Computed values

rhombohedral YOF in R-3m, Re on Y's site | DD-RSH-CAM | closest rhenium–oxygen distance, charge state +4 1.71 Å | Re displacement from the ideal lattice site, charge state +4 0.29 Å | closest rhenium–oxygen distance, charge state +3 1.73 Å | Re displacement from the ideal lattice site, charge state +3 0.28 Å | closest rhenium–oxygen distance, charge state +2 1.84 Å | Re displacement from the ideal lattice site, charge state +2 0.27 Å
rhombohedral AlLaO3, rhenium substitutional on aluminum | DD-RSH-CAM | closest rhenium–oxygen distance, charge state +4 1.84 Å | Re displacement from the ideal lattice site, charge state +4 0.00 Å | closest rhenium–oxygen distance, charge state +3 1.83 Å | Re displacement from the ideal lattice site, charge state +3 0.00 Å | closest rhenium–oxygen distance, charge state +2 1.91 Å | Re displacement from the ideal lattice site, charge state +2 0.00 Å